Computed values

According to Boltzmann equation in the hybrid HSE06, CrO4V-III (remark: without scattering by spins) has a lattice thermal conductivity anisotropy κ_max/κ_min at 300 K (HSE06) of 1.12, a lowest principal lattice thermal conductivity κ_lat at T = 300 K with the HSE06 hybrid functional of 26.75 W/m·K and an average lattice thermal conductivity at 300 K from the Boltzmann transport equation (HSE06) of 28.36 W/m·K.

At the Boltzmann equation in the hybrid HSE06 level, Cu2InSe3 [#9] (remark: without scattering by electrons; metallic, and in good metals electrons carry most of the heat; the lattice part leaves out scattering by electrons, so may be too high) shows a lattice thermal conductivity anisotropy κ_max/κ_min at 300 K (HSE06) of 1.09, a lowest principal lattice thermal conductivity κ_lat at T = 300 K with the HSE06 hybrid functional of 5.81 W/m·K and an average lattice thermal conductivity at 300 K from the Boltzmann transport equation (HSE06) of 6.09 W/m·K.

According to Boltzmann equation in the hybrid HSE06, zircon GdO4V (remark: without scattering by spins) has a lattice thermal conductivity anisotropy κ_max/κ_min at 300 K (HSE06) of 1.26, a lowest principal lattice thermal conductivity κ_lat at T = 300 K with the HSE06 hybrid functional of 7.10 W/m·K and an average lattice thermal conductivity at 300 K from the Boltzmann transport equation (HSE06) of 7.71 W/m·K. Experimentally, GdO4V (I41/amd) has a thermal conductivity of 12.3 W/(m K) (zircon, single crystal, along c, 300 K, undoped).

According to Boltzmann equation in the hybrid HSE06, AlO3V [#148] (remark: without scattering by spins) has a lattice thermal conductivity anisotropy κ_max/κ_min at 300 K (HSE06) of 1.08, a lowest principal lattice thermal conductivity κ_lat at T = 300 K with the HSE06 hybrid functional of 21.02 W/m·K and an average lattice thermal conductivity at 300 K from the Boltzmann transport equation (HSE06) of 21.60 W/m·K.